DFT results

Calculations on Al3CuRu2 in Cmmm with r²SCAN yield a cell length a of 4.128 Å, a lattice constant b of 12.50 Å, a cell parameter along the c axis of 3.049 Å, a density ρ of 7.316 g/cc, a mean nearest-neighbour distance of 2.538 Å and an average distance between Ru and its 14 nearest neighbours of 2.747 Å.

Calculations on Ge2Ru3V2 in R3m with r²SCAN yield a cell length a of 4.167 Å, a cell parameter along the c axis of 20.24 Å, a density ρ of 9.007 g/cc, a mean nearest-neighbour distance of 2.486 Å and an average distance between V and its 11 nearest neighbours of 2.720 Å.

Calculations on Rh2W in Cmcm with r²SCAN yield a cell length a of 2.759 Å, a lattice constant b of 14.21 Å, a cell parameter along the c axis of 4.384 Å, a density ρ of 15.06 g/cc, a mean nearest-neighbour distance of 2.698 Å and an average distance between Rh and its 12 nearest neighbours of 2.727 Å.

Calculations on CHf2Se in R3m with r²SCAN yield a cell length a of 3.415 Å, a cell parameter along the c axis of 18.80 Å, a density ρ of 11.76 g/cc, a mean nearest-neighbour distance of 2.409 Å and an average distance between Se and its 6 nearest neighbours of 2.762 Å.